Calculated properties

Y2PtSi (yttrium platinum silicide) in Amm2, (010) slab, 9.9 Å film; DFT-LDA; N(E) within ~0.2 eV of EF: 0.872 states/eV per atom
MgHf2C in R-3m, (11-20) surface, 8.1 Å film; r²SCAN; N(E) within ~0.2 eV of EF: 0.751 states/eV per atom
Sc-Rh-Ga compound ScRh4Ga3 in R-3m, (10-10) slab, 3.7 Å film; GGA-PBEsol (remark: doubtful); N(E) within ~0.2 eV of EF: 0.707 states/eV per atom
ordered In0.5Ga0.5Bi, (110) slab, about 13 Å thick (on the ordered crystal's own axes), with As for the outermost Bi; HSE (remark: doubtful); N(E) within ~0.2 eV of EF: 0.337 states/eV per atom